Simulation summary

With HSE06 (partly with r²SCAN force constants) + T-matrix and Boltzmann transport, we obtain for Sb substituting for Si in β-carborundum (q = +1, n_def = 1 × 10²⁰ cm⁻³, no scattering by free carriers) (remark: the same calculation in r2SCAN missed its lab check on dopants that give free carriers; the defect's scattering is probably a little low; from a small supercell, whose images affect the defect strongly) an average phonon-defect scattering rate at 2 THz of 1.0 ns⁻¹, an average phonon-defect scattering rate at 3 THz of 9.4 ns⁻¹, an average phonon-defect scattering rate at 4 THz of 92 ns⁻¹, an average phonon-defect scattering rate at 6 THz of 230 ns⁻¹, an average phonon-defect scattering rate at 8 THz of 78 ns⁻¹ and an average phonon-defect scattering rate at 12 THz of 60 ns⁻¹.